Calculated properties

## monoclinic ZrO2 in P21/c, La on Zr's site, charge +2, spin 3/2, about C1 symmetry, nucleus: Zr with 7 O at 2.03 to 2.33 Å, 5.72 Å from the atom with the most spin
HSE06 results
remark: a lower, rearranged state exists
quadrupole coupling eQVzz/h of ⁹¹Zr: 25.8 MHz
field-gradient asymmetry η: 0.85
net spin on the atom (in its Voronoi cell): 0.005 electrons
net s spin on the atom (in its PAW sphere): 0.001 electrons
net p spin on the atom (in its PAW sphere): 0.002 electrons
net d spin on the atom (in its PAW sphere): 0.001 electrons

## HfZrO4 in Pc, Cu on Hf's site, polar orthorhombic phase, Hf and Zr in alternate (001) planes, charge -2, spin 1/2, about C1 symmetry, nucleus: Zr with 7 O at 2.02 to 2.37 Å, 3.62 Å from the atom with the most spin
PBEsol on HSE06 geometries results
remark: not checked against measurements
quadrupole coupling eQVzz/h of ⁹¹Zr: 26.2 MHz